Calculated properties

fluorinated (1̄11) surface of monoclinic HfO₂ with 18.3 F atoms per nm², reaction Hf(Me2amd)3* + F* → Hf vacancy + HfF(Me2amd)3(g) (Me2amd = N,N'-dimethylacetamidinate) at a top Hf atom (originally bonded to already come out onto the surface, 6.3 Å from its site, and has 6 F), restructured surface, 1.31 nm² supercell | rev-vdW-DF2//r2SCAN+rVV10 (remark: not checked against measurements; the surface has many rebuilt forms, and lower ones may exist; the surface is metastable, as it has a lower form) | E_des(etch product): 3.42 eV
β-ZrF4(100), reaction Zr(OCH3)2* + 2 F* → Zr vacancy + ZrF2(OCH3)2(g) at a top Zr atom (originally bonded to 6 F), 1.54 nm² cell | rev-vdW-DF2//r2SCAN+rVV10 (remark: not checked against measurements; a state may be metastable) | E_des(etch product): 3.15 eV
ZrF₄ (β polymorph), (100) surface, reaction Zr(OiPr)3* + F* → Zr vacancy + ZrF(OiPr)3(g) at a top Zr atom (originally bonded to 6 F), in-plane supercell area: 1.54 nm2 | ωB97M-V//r2SCAN+rVV10 (remark: not checked against measurements; a state may be metastable) | E_des(etch product): 4.13 eV
F-terminated bixbyite Y₂O₃(111) (3.1 F nm⁻²), reaction Y(hfac)3* → Y vacancy + Y(hfac)3(g) at a top Y atom (originally bonded to 3 O and 3 F), in-plane supercell area: 1.94 nm2 | HSE06-D3(BJ)//r2SCAN+rVV10 (remark: not checked against measurements; a state may be metastable) | E_des(etch product): 5.71 eV
(100) crystal face of the δ form of ZnCl₂, reaction Zn(C2H5)2* → Zn vacancy + Zn(C2H5)2(g) at a top Zn atom (originally bonded to 4 Cl), in-plane supercell area: 1.82 nm2 | r2SCAN+rVV10 (remark: not checked against measurements; a state may be metastable) | E_des(etch product): 1.49 eV
LaF₃ (0001), reaction La(CH3COO)3* → La vacancy + La(CH3COO)3(g) at a top La atom (originally bonded to 9 F), in-plane supercell area: 1.33 nm2 | HSE06-D3(BJ)//r2SCAN+rVV10 (remark: not checked against measurements) | E_des(etch product): 6.13 eV
CuCl₂ (001), reaction Cu(HCOO)2* → Cu vacancy + Cu(HCOO)2(g) at a top Cu atom (originally bonded to 4 Cl), in-plane supercell area: 1.67 nm2 | rev-vdW-DF2//r2SCAN+rVV10 (remark: not checked against measurements; a lower magnetic state may exist; a state may be metastable; its electronic state is in doubt) | E_des(etch product): 1.98 eV
NiCl₂ (101̄4), reaction Ni(hfac)2* → Ni vacancy + Ni(hfac)2(g) at a top Ni atom (originally bonded to 5 Cl), in-plane supercell area: 1.44 nm2 | RPBE//r2SCAN+rVV10 (remark: not checked against measurements; a structure isn't fully relaxed; another spin state is close in energy; crowded by its periodic images) | E_des(etch product): -1.45 eV
ZnF₂ (110), reaction ZnI* + F* → Zn vacancy + ZnFI(g) at a top Zn atom (originally bonded to 5 F), in-plane supercell area: 1.65 nm2 | r2SCAN+rVV10 (remark: not checked against measurements) | E_des(etch product): 3.56 eV
alpha-AlF₃ (011̄2), 6-fold coordinated site, reaction Al* + 3 F* → Al vacancy + AlF3(g) at a top Al atom (originally bonded to 6 F), in-plane supercell area: 1.92 nm2 | rev-vdW-DF2//r2SCAN+rVV10 (remark: not checked against measurements) | E_des(etch product): 4.82 eV
uncovered amorphous Al₂O₃ surface, reaction AlCl3(TMEDA)* + 3 H* (on O) → Al vacancy holding 3 H + AlCl3(TMEDA)(g) (TMEDA = tetramethylethylenediamine) at a top Al atom (originally bonded to 3 O), in-plane supercell area: 1.11 nm2 | rev-vdW-DF2//r2SCAN+rVV10 (remark: not checked against measurements; a state may be metastable; one patch of a glass that a learned potential made) | E_des(etch product): 2.05 eV
clean (1̄11) facet of m-HfO₂, reaction Hf(hfac)4* + 4 H* (on O) → Hf vacancy holding 4 H + Hf(hfac)4(g) at a top Hf atom (originally bonded to 6 O), in-plane supercell area: 1.31 nm2 | HSE06-D3(BJ)//r2SCAN+rVV10 (remark: not checked against measurements; a state may be metastable; crowded by its periodic images) | E_des(etch product): 3.09 eV
bare MgO(100), reaction Mg(acac)2* + 2 H* (on O) → Mg vacancy holding 2 H + Mg(acac)2(g) at a top Mg atom (originally bonded to 5 O), 1.41 nm² cell | rev-vdW-DF2//r2SCAN+rVV10 (remark: not checked against measurements; a state may be metastable; crowded by its periodic images) | E_des(etch product): 2.17 eV
YF₃ (010), reaction Y(CH3)3* → Y vacancy + Y(CH3)3(g) at a top Y atom (originally bonded to 8 F), in-plane supercell area: 1.66 nm2 | RPBE//r2SCAN+rVV10 (remark: not checked against measurements) | E_des(etch product): 1.36 eV
(010) surface of fluorinated β-Ga₂O₃, 11.6 F atoms/nm², reaction Ga(CH3)3* → Ga vacancy + Ga(CH3)3(g) at a top Ga atom (originally bonded to 3 F and 2 O), in-plane supercell area: 1.37 nm2 | r2SCAN+rVV10 (remark: not checked against measurements; a state may be metastable; the surface is metastable, as it has a lower form) | E_des(etch product): 2.62 eV
5-coordinated surface site of ScF₃ (100), reaction ScI* + 2 F* → Sc vacancy + ScF2I(g) at a top Sc atom (originally bonded to 5 F), in-plane supercell area: 1.62 nm2 | rev-vdW-DF2//r2SCAN+rVV10 (remark: not checked against measurements; the vacancy's form may be peculiar to r2SCAN+rVV10) | E_des(etch product): 5.16 eV